{"formula": "Sr2Ca2P2O", "sg": "I4/mmm", "xc": "diffusion Monte Carlo on cohesion (with LDA's fixed nodes, against r2SCAN)", "diffusion Monte Carlo correction to the cohesive energy [eV/atom]": -0.16}
{"formula": "Co3Ga2", "sg": "P4/mmm", "xc": "r2SCAN+rVV10", "modulus of rigidity [GPa]": 75, "Young's modulus E [GPa]": 200}
{"formula": "HgS2Sm4", "sg": "Cmcm, #63", "xc": "r2SCAN+rVV10", "remark": "4f moments left out; the magnetic order is undecided", "maximum on-site magnetic moment [μB]": 0.08, "net magnetization [T]": 0.05, "magnitude of the spin polarization at the Fermi level [%]": 5}
{"formula": "Cd2Zn2Te3Se", "sg": "C2", "xc": "r2SCAN+rVV10", "magnetization M [μ_B/atom]": 0.00}